First-principles data

At the DFT (r2SCAN) level, WPtRh (space group P4/nmm, no. 129) (in the unit cell of WPtCu) shows a mean density of states in a window of roughly ±0.2 eV centred on EF of 1.090 states/eV per atom.

At the hybrid DFT (HSE06) level, Mg₃RhGa₂ (space group Immm, no. 71) (+2% axial strain along [100] at fixed cross-section) (remark: doubtful: it relaxed to a cell whose proportions differ from the given one's by over 8%) shows a mean density of states in a window of roughly ±0.2 eV centred on EF of 0.381 states/eV per atom, an energy relative to the unstrained structure of 2.571 meV/atom and a uniaxial stress (tension positive) of 1.810 GPa.

According to OFR2, SrYSn₄ (space group I4̄m2, no. 119) has a mean density of states in a window of roughly ±0.2 eV centred on EF of 0.426 states/eV per atom.

At the DFT-PBEsol level, TaMoGe₂Si₂ (space group Amm2, no. 38) shows a mean density of states in a window of roughly ±0.2 eV centred on EF of 0.282 states/eV per atom, a shear modulus (VRH average) of 151.0 GPa, an E_Hill of 356.9 GPa, a Drude plasma energy ħω_p averaged over directions of 4.112 eV, a directionally averaged resistivity–mean free path product of 17.15 10⁻¹⁶ Ω m² and a Poisson's ratio from the Hill-averaged bulk and shear moduli of 0.182.

At the hybrid DFT (HSE06) level, TiSnTe₄ (space group P3m1, no. 156) (-0.75% biaxial strain parallel to (0001)) shows a mean density of states in a window of roughly ±0.2 eV centred on EF of 0.253 states/eV per atom.

According to TASK, InAl₃N₂Sb₂ (space group R3m, no. 160) has a mean density of states in a window of roughly ±0.2 eV centred on EF of 0.102 states/eV per atom.

At the HISS level, Ga2Al2N3P (space group P3m1) (+2.4% uniaxial strain along [1-100]) shows a mean density of states in a window of roughly ±0.2 eV centred on EF of 0.009 states/eV per atom.

According to SCAN+rVV10, Mo2CoP (space group Amm2) has a mean density of states in a window of roughly ±0.2 eV centred on EF of 0.252 states/eV per atom and an average electron speed at the Fermi level of 2.810 10⁵ m/s.

According to r²SCAN+SOC, ZrAgIn (space group P6₃/mmc, no. 194) has a mean density of states in a window of roughly ±0.2 eV centred on EF of 0.744 states/eV per atom.

At the OFR2 level, Sr2PtPd3 (space group R-3m) shows a mean density of states in a window of roughly ±0.2 eV centred on EF of 0.509 states/eV per atom.

According to DFT-PBEsol, Mg₆AlSn (space group P4/mmm, no. 123) has a mean density of states in a window of roughly ±0.2 eV centred on EF of 0.420 states/eV per atom.

According to hybrid DFT (HSE06), CuIr3 (space group Cmmm) (+1.2% uniaxial strain along [100]) has a mean density of states in a window of roughly ±0.2 eV centred on EF of 1.016 states/eV per atom, an average electron speed at the Fermi level of 4.270 10⁵ m/s, an energy relative to the unstrained structure of 2.045 meV/atom and a uniaxial stress (tension positive) of 3.810 GPa.